Calculated properties

α-cristobalite SiO2(101) with 4.9 single silanols per nm², band of the C-C stretch of CH3 bonded to C (one mode per cell) at the reacting site after the step O-SiMe3* + AlMe2(OiPr) → O-AlMe(OiPr)* + SiMe4 (earlier: SiMe3(NMe2) binds at O-H and loses NMe2 as HNMe2), 1.6 nm² cell by rev-vdW-DF2 (remark: such values missed their lab check in r2SCAN+rVV10; the product may have lower forms) => harmonic frequency ω 842 cm-1